Calculated properties

## TiFeBi₂O₆ [P1, triclinic]
hybrid DFT (HSE06) results
calculated minimum direct band gap: 2.32 eV
bandgap calculated with spin–orbit coupling (SOC): 1.83 eV

## La2Ni3CuSn4 [P-4m2]
DFT (r2SCAN) results
Im ε_inter at ħω = 0.5 eV: 52
Im ε_inter at ħω = 0.75 eV: 28
Im ε_inter at ħω = 1 eV: 20
Im ε_inter at ħω = 1.25 eV: 16
Im ε_inter at ħω = 1.5 eV: 15
Im ε_inter at ħω = 2 eV: 13

## Cs2LiCuF6 [P-3m1]
DFT (r2SCAN) results
avg. Bader vol. (Cs): 33.8 Å3
avg. Bader vol. (Li): 2.8 Å3
avg. Bader vol. (Cu): 7.0 Å3
avg. Bader vol. (F): 15.0 Å3

## Fe₂Ta₂Y [I4/mmm, tetragonal]
DFT (r2SCAN) results
shear modulus μ: 53.2 GPa
Young's modulus (Y): 140 GPa
Poisson's ratio (μ): 0.31
volumetric mass density: 10.4 g/cc
bulk modulus (K): 121 GPa
elastic anisotropy index Aᵁ: 0.60